DFT results

We ran HSE06 on Ni5Cu (P-6m2, hexagonal) (remark: doubtful) and found that its volume is 11.5 Å³ per atom. When Pb4GeSi7 (P3m1, trigonal) is calculated with PBEsol, the volume is 25.4 Å³ per atom. When Ti2Sn (P63/mmc, hexagonal) (under uniaxial strain of +3% in the [11-20] direction) is calculated with rMS-RPBEl, the density of states within about 0.2 eV of the Fermi level is 0.581 states/eV per atom. We ran LMBJ on Li2YScSe4 (P2/m) and found that its hole mass (harmonic mean over directions) is 0.709 m_e. When Ni6Ga2Zn (C2/m, monoclinic) is calculated with r²SCAN, the mean distance from the Zn site to its 10 nearest neighbours is 2.483 Å. In experiments on Sr2SiO4 (phase not stated), the formation enthalpy is -2304.5 kJ/mol (298 K). We ran BEEF-vdW on Sr2SiO4 (I4/mmm) and found that its formation energy is -2.86 eV per atom. When Mg2HgZnS4 (R3m, rhombohedral) (lattice fixed to that of Cd2HgZnS4) is calculated with HSE06, the mean distance to the nearest neighbour is 2.476 Å and the mean distance from the Mg site to its 4 nearest neighbours is 2.502 Å. When C3H12AlN (R3m, rhombohedral) ((11-20) biaxial strain, ε = +1.2%) is calculated with r²SCAN (remark: doubtful), the hole mass (harmonic mean over directions) is 3.518 m_e.